transition-state theory on HSE06-D3(BJ)//r2SCAN+rVV10 predicts that the reaction O-H* + Ru(EtCp)2 → O-Ru(EtCp)* + EtCpH (Ru(EtCp)2 = bis(ethylcyclopentadienyl)ruthenium) at a full inhibitor layer of bis(dimethylamino)dimethylsilane (bound by SiMe2(NMe2)2 + H* → SiC4H12N* + C2H7N; 2.1 per nm²) on a-SiO$_{2}$ with a surface OH coverage of 4.1 per nm² (1.45 nm² cell, gas at 10 Pa) (remark: not checked against measurements; one patch of a glass that a learned potential made; the slab has a lower form; with estimated vibrations) has a Arrhenius activation energy of the reaction from the adsorbed state (250 °C) of 3.44 eV, a log10 of the rate constant of the reaction from the adsorbed state in s⁻¹ (250 °C) of -22.1, a log10 of the reverse rate constant in s⁻¹ (250 °C) of 7.3 and a log10 of the reaction probability per collision (250 °C) of -33.1.